Calculated properties

According to rev-vdW-DF2, the band of the antisymmetric N-C stretch of CH3 bonded to N (mixed with the rock of CH3 bonded to N; the lower in wavenumber of 2 such; one mode per cell) at the reacting site after the step O-SiMe3* + ZrCp(NMe2)3 → O-Zr(C5H5)(NMe2)2* + SiMe3(NMe2) (earlier: SiMe3(NMe2) binds at O-H and loses NMe2 as HNMe2) on OH-terminated α-cristobalite SiO2(101) with 4.9 single Si-OH groups per nm² (lateral cell size 1.6 nm²) (remark: the product may have lower forms) has a bond length averaged over the stretching bonds of 1.466 Å.
According to HSE06 on r2SCAN geometries, rutile GeO2:Ti (P42/mnm) with Ti_Ge on 6.25% of Ge sites, 2.2×10²¹ cm⁻³ (non-SOC calculation, ordered array of neutral impurities, host at its undoped r2SCAN lattice constants) (remark: not checked against measurements) has a zone-folding-corrected conduction-band group velocity relative to the undoped band's, at the Fermi level that one electron per dopant would give of 1, an unfolded conduction-band spectral weight at the Fermi level expected for one electron per dopant of 89 %, a contribution of titanium orbitals to the conduction band at the hypothetical Fermi surface for one electron per dopant of 2.4 % and a contribution of the replaced host atom to the conduction band before doping, at the Fermi level for one electron per dopant of 3.4 %.
According to PBEsol on r2SCAN geometries, an iron atom occupying a silicon lattice site (Fe_Si) in molybdenum disilicide (I4/mmm) (remark: not checked against measurements; may not be converged with the cell's size) has a heat of solution of iron (references: bulk Fe and bulk Si) of 2.28 eV.
According to DFT-HSE06, a silicon atom occupying a gallium lattice site complexed with a gallium monovacancy (Si_Ga–V_Ga) in IGZO (P2/m) (no cation disorder, net spin moment per supercell 1 μB in charge state +1 and 0 μB in charge state 0) (remark: one charge is never the lowest (negative U); such values missed their lab check) has a Franck–Condon shift d_FC in charge state +1, from the geometry of charge state 0 of 1.37 eV, a Huang–Rhys factor for lattice relaxation after the charge-state change 0 → +1, evaluated in charge state +1 of 47, an effective phonon frequency ħΩ for charge state +1 in the +1/0 configuration coordinate diagram of 26 meV, a Franck–Condon shift d_FC in charge state 0, from the geometry of charge state +1 of 1.57 eV, a Huang–Rhys factor for lattice relaxation after the charge-state change +1 → 0, evaluated in charge state 0 of 54 and an effective phonon frequency ħΩ for charge state 0 in the +1/0 configuration coordinate diagram of 26 meV.
According to optB86b-vdW, monolayer MoS2 on a polar monolayer of CuBiP2S6 (2×2 on 1×1 cells, the polar layer strained to fit, the polar layer's dipole towards MoS2, which lies on its side with the Cu) (remark: not checked against measurements; this method probably binds layers somewhat too strongly) has an interlayer adhesion energy of 20.96 meV/Å².
At the DFT-HSE06 level, Os on Hf's site in monoclinic HfO2 (P21/c) (charge 0, spin 1, about C1 symmetry, nucleus: Hf with 7 O at 2.04 to 2.29 Å, 3.35 Å from the atom with the most spin, mean of 2 alike) (remark: hardly checked against measurements for such a metal; the isotropic part lacks core polarization) shows a smallest-magnitude principal value of the ¹⁷⁷Hf hyperfine tensor of 7.57 MHz, a hafnium-177 hyperfine interaction tensor eigenvalue with the middle absolute value of 7.87 MHz and a ¹⁷⁷Hf principal hyperfine coupling constant (largest in magnitude) of 9.12 MHz.
At the r2SCAN + T-matrix level, a rhodium atom occupying a gallium lattice site (Rh_Ga) in beta-gallium oxide (C2/m) (octahedral Ga site, neutral charge state) (remark: not checked against measurements) shows a lowest phonon resonance frequency (sharp or broad resonance) in the scattering phase shifts of 5.2 THz.
According to LAK on r2SCAN geometries, an In atom (bonded to 5 O; 3.58 Å from the defect) at an O vacancy holding two H (charge +2; as one H on metal and a hydroxyl; the missing O was bonded to 4 In; nearest metals In at 2.1 Å, In at 2.2 Å, In at 2.5 Å, In at 2.6 Å and Ga at 3.6 Å) in a-InGaO (In:Ga = 2:1) (remark: such values missed their lab check, which had only other elements; a learned potential made the glass) has a quadrupole coupling constant C_Q of ¹¹⁵In of 181 MHz.
At the DFT-HSE06 level, Ga on Si's site near the interface of pseudomorphic Si0.75Ge0.25 on Si(001) (2.1 Å from interface 1 on the Si0.75Ge0.25 side, site with 4 Si neighbors) (remark: one site in one model) shows a net spin magnetic moment in charge state -1 of 0.00 μB, a nearest-neighbour distance of the Ga atom (Ga–Si), q = -1 of 2.383 Å and an atomic charge of Ga in the intrinsic atomic orbital basis, charge state -1 of -0.26 e.
At the DD-PBE0 level, substitutional F on the O site in amorphous In-Ga-O (In:Ga = 3:1) (remark: a learned potential made the glass; not checked against measurements; a lower hop is often missed; one hop doesn't show how mobile it is) shows a σ(E_m,min) over sites, F single hop, q = +1 of 0.54 eV.
According to DD-PBE0 on HSE06 geometries, an aluminum atom occupying a magnesium lattice site complexed with a titanium atom occupying a magnesium lattice site (Al_Mg–Ti_Mg) in rock salt magnesium oxide (charge 0, spin 3/2, about C2v symmetry, nucleus: O with 1 Al at 1.91 Å, 4 Mg at 2.02 to 2.33 Å and 1 Ti at 2.23 Å, 2.23 Å from the atom with the most spin, mean of 2 alike) has a ¹⁷O Fermi contact term of -2.85 MHz, an axial component of the ¹⁷O hyperfine tensor, (A∥ − A_iso)/2 of 0.99 MHz, a ¹⁷O quadrupole coupling constant of -1.72 MHz and a Voronoi spin population of the atom of 0.067 electrons.
At the ωB97X-D3(BJ) level, the gas-phase RuCl2(CO)3 + CH3 abstraction product complex before separation into RuCl(CO)3 and CH3Cl (total electron spin 1/2) shows a S_rel (298 K, 1 bar, separated reactants as zero) of -121.2 J/(mol K), a Hirshfeld partial charge summed over the first reactant's atoms of -0.12 e and a net spin population on the first reactant fragment of 0.99.
At the RPBE on r2SCAN geometries level, dissolved Hf in RuAl (Pm-3m) (rich limits set by the pure elements or spontaneous vacancies, ignoring other compounds) (remark: the same calculation in r2SCAN missed its lab check; this route is in doubt) shows a Q (V_Ru mechanism, equilibrium, Ru-rich, from the most stable site) of 5.48 eV, a Q (V_Al mechanism, equilibrium, Ru-rich, from the most stable site) of 5.36 eV, a Q (V_Ru mechanism, equilibrium, Al-rich, from the most stable site) of 2.37 eV and a Q (V_Al mechanism, equilibrium, Al-rich, from the most stable site) of 7.32 eV.
At the ωB97X-V level, the post-reactive complex for WO(CH3)3Cl + Al(CH3)3 → WO(CH3)4 + Al(CH3)2Cl (ligand exchange, gas phase) (spin singlet) shows a length of the W–Cl bond that is cleaved in the reaction of 2.73 Å, a Mayer bond order of the W–Cl bond broken in the reaction of 0.40, a length of the Al–C bond that is cleaved in the reaction of 4.66 Å, a Mayer bond order of the Al–C bond broken in the reaction of 0.00, a W–C distance (bond formed in the reaction) of 2.16 Å and a Mayer bond order of the W–C bond formed in the reaction of 1.04.
At the RPBE//rev-vdW-DF2 level, the reaction 3 Ni(tmeda)Cl2(g) + 7 AlI3(g) → Ni3Al(s) + 6 AlClI2(g) + 3 tmeda(g) + 9/2 I2(g) (tmeda: tetramethylethylenediamine) (remark: this method missed its lab check, putting depositions too far uphill) shows an electronic energy of reaction of 1.93 eV, a ΔG_rxn (200 °C, each gas at 1 bar) of -1.32 eV, a ΔG_rxn (300 °C, each gas at 1 bar) of -1.91 eV and a ΔG_rxn (400 °C, each gas at 1 bar) of -2.51 eV.
At the DFT-r2SCAN level, an ordered substitutional alloy with Si occupying 1/16 of the W sites in tungsten (Im-3m) (W15Si cell in Pm-3m, no net charge, uniaxial-stress tension in [100], other stress components zero) shows a relative change in volume ΔV/V_0 under 1% tensile strain of 0.4 %, a relative change in volume ΔV/V_0 under 2.5% tensile strain of 1.0 %, a relative change in volume ΔV/V_0 under 5% tensile strain of 2.0 %, a relative change in volume ΔV/V_0 under 7.5% tensile strain of 2.9 %, a relative change in volume ΔV/V_0 under 10% tensile strain of 3.5 % and a relative change in volume ΔV/V_0 under 12.5% tensile strain of 4.0 %.
At the r2SCAN + one-dimensional multiphonon theory with HSE06 coupling level, an interstitial hydrogen atom complexed with interstitial nitrogen (H_i–N_i) in wurtzite gallium nitride (P63mc) (total magnetic moment 1 μB for q = +1 and 0 μB for q = 0) (remark: other routes probably dominate; depends on where the coupling is taken; such values missed their lab check badly, and real capture can be far faster) shows a direct MPE electron capture cross section at 300 K (initial charge +1) of 1.5e-15 cm².
According to RPBE on r2SCAN geometries, an interstitial iron atom (Fe_i) in zirconium (P63/mmc) (remark: not checked against measurements) has a heat of solution of Fe from bulk iron of 0.99 eV.
At the DD-PBE0 on HSE06 geometries level, a beryllium atom occupying a silicon lattice site complexed with a vanadium atom occupying a silicon lattice site in 4H-silicon carbide (4H polytype, charge 0, spin 1/2, on the hexagonal site of Si and the quasi-cubic site of Si, about C1 symmetry, nucleus: Si with 4 C at 1.86 to 1.90 Å, 1.86 Å from the atom with the most spin, the 2nd highest in isotropic coupling's size of 3 such) shows a Voronoi spin population of the atom of 0.006 electrons.
According to DFT-r2SCAN, interstitial nitrogen (N_i) in c-boron nitride (total magnetic moment 2 μB for q = +1 and 1 μB for q = 0) has a mass-weighted displacement ΔQ between charge states +1 and 0 of 0.66 amu^½ Å and a largest single-atom relaxation between charge states +1 and 0 of 0.07 Å.
According to r2SCAN+rVV10//rev-vdW-DF2, CNH on Al/Cu-terminated η2-CuAl(001) (axis setting b < c < a) (remark: the same calculation in rev-vdW-DF2 missed its lab check) has a formation energy E_f with respect to gaseous CH4, NH3 and H2 of 2.61 eV.
According to r2SCAN ΔSCF on r2SCAN+rVV10 geometries, a Ga atom (in C4H10Ga; bonded to 2 C, and to 2 Cl of the surface) of reacted GaEt3 (split into C4H10ClGa (with Cl from the slab, on Cl) and C2H5 (on Ge)) on Cl:Si0.5Ge0.5(100)-(2×1) with both atoms of every dimer singly Cl-terminated (surface coverage 0.82 nm⁻²) (remark: not checked against measurements; one random arrangement of the alloy; other products may be lower) has a Ga 2p3/2 core-level shift (CLS) vs. gas-phase TEGa Ga bonded to 3 C of 0.05 eV, an initial-state part of the Ga 2p3/2 shift (relative to Ga bonded to 3 C in gaseous GaEt3) of 1.50 eV and a final-state (screening) part of the Ga 2p3/2 shift (relative to Ga bonded to 3 C in gaseous GaEt3) of -1.45 eV.
At the r2SCAN+rVV10 level, zb-GaN:Li,Ta with Li on 12.5% and Ta on 12.5% of cation sites (0 GPa, Ga36Li6Ta6N48 quasirandom supercell, single configuration) (remark: not checked against measurements) shows an energy relative to the wurtzite-type (B4) structure of -49.0 meV per formula unit.
At the DFT-HSE06 level, polar orthorhombic (Pca21) Hf0.75Zr0.25O2 with Ti on 3.12% of the cation sites (stress-free, one quasi-random Hf23Zr8TiO64 cell, single domain, axis 1 the long one and 3 along the polarization as counted from fluorite) (remark: not checked against measurements) shows a 33 component of the piezoelectric strain tensor d of -2.1 pm/V, a 31 component of the piezoelectric strain tensor d of -6.4 pm/V, a 32 component of the piezoelectric strain tensor d of -1.9 pm/V, a 15 component of the piezoelectric strain tensor d of -5.7 pm/V, a 24 component of the piezoelectric strain tensor d of 5.3 pm/V and a d33,f with in-plane substrate clamping, along c of -4.00 pm/V.
At the rev-vdW-DF2 level, a 2-atom Ta cluster on bare β-Si3N4(0001) (lowest form found, unreacted with the surface) (remark: the same calculation in r2SCAN+rVV10 missed its lab check; the surface is metastable, as it has a lower form; the flat form isn't level) shows an energy per atom relative to the bulk metal of 0.62 eV and a mean adsorption energy per atom relative to free atoms (positive = exothermic) of 7.64 eV.
According to HISS + one-dimensional multiphonon theory with HSE06 coupling, a gold atom occupying a titanium lattice site (Au_Ti) in rutile titanium dioxide (P42/mnm) (total magnetic moment 0 μB for q = +1 and 1 μB for q = 0) (remark: one charge is never the lowest (negative U); depends on the cell's size; the host also self-traps holes; a lower state was found; other routes probably dominate; depends on where the coupling is taken; such values missed their lab check badly, and real capture can be far faster) has a hole capture cross section by direct multiphonon emission at 300 K for the defect in charge state 0 of 9.9e-24 cm².
At the DFT-r2SCAN level, an interstitial nickel atom (Ni_i) in ordered Ga0.25Al0.75P (P-43m) (ordered alloy) (remark: a lower state may be missing) shows a no. of unpaired electrons for defect charge +2 of 2, a no. of unpaired electrons for defect charge +1 of 1, a no. of unpaired electrons for defect charge 0 of 0.0, an on-site magnetic moment of Ni in the +2 charge state, integrated over the PAW sphere of 1.05 μB and an on-site magnetic moment of Ni in the +1 charge state, integrated over the PAW sphere of 0.70 μB.
At the r2SCAN+rVV10 level, a short-circuited SrRuO3/PbTiO3/SrRuO3 (001) capacitor with a tetragonal P4mm film and RuO2-terminated electrodes (17 cation planes thick, ending in PbO, cubic perovskite SrRuO3 strained to fit the film, abrupt single-domain model, with La in place of all the outermost cations at its top interface, polarized away from the top interface, reached by spontaneous reversal from the opposite polarity, planes counted from the interface that the polarization points away from) (remark: not checked against measurements) shows a plane-resolved DOS at E = E_F in cation plane no. 1 of 0.10 per eV per cation, a plane-resolved DOS at E = E_F in cation plane no. 2 of 0.0091 per eV per cation, a plane-resolved DOS at E = E_F in cation plane no. 3 of 0.00072 per eV per cation, a plane-resolved DOS at E = E_F in cation plane no. 4 of 0.00015 per eV per cation, a plane-resolved DOS at E = E_F in cation plane no. 5 of 1.4e-05 per eV per cation and a plane-resolved DOS at E = E_F in cation plane no. 6 of 6.2e-06 per eV per cation.
According to HSE06 on r2SCAN geometries, Al on In's site at the P core of the 90° Shockley partial in InP (F-43m) (Burgers vector 1/6⟨112⟩, line along ⟨110⟩, glide plane (111), core structure: glide set, with the double-period reconstruction, one defect per 16.7 Å of line) (remark: not checked against measurements) has a ground-state charge of the core-segregated defect with E_F at the middle of the band gap of 0.00 e and a thermodynamically stable defect charge state in bulk, midgap Fermi level of 0.00 e.
According to ωB97M-V//ωB97X-D3(BJ), the gas-phase dissociation W(vtms)(CO)4⁺ (rearranged) → W(vtms)(CO)3⁺ + CO (vtms: vinyltrimethylsilane) (remark: not checked against measurements; far from the other functionals) has a ΔE_diss(0 K) of 1.28 eV.
At the r2SCAN+rVV10 level, the reaction OH* + EtOH → OEt* + H2O (surface group's replacement) on wurtzite-phase ZnO(0001) ALD starting surface with 5.6 bridging hydroxyls (OH) per nm² (1.08 nm² slab cell) (remark: not checked against measurements; the polar slab has an unscreened field) shows a reaction energy ΔE, separated reactants → separated products, at the most favorable site found of -0.20 eV.
At the r2SCAN on r2SCAN+rVV10 geometries level, a C atom (in C10H24N3W; bonded to N and 3 C; one of 2 alike) of the adsorbed product of the step W(NtBu)2(NMe2)2 → W(NtBu)2(NMe2)* + NMe2* on pristine TiN (100) facet (surface coverage 0.86 nm⁻²) (remark: the product may have lower forms) shows a C Bader charge (ground state) of 0.48 e and a peak-to-peak variation of the initial-state carbon 1s shift among like atoms of 0.07 eV.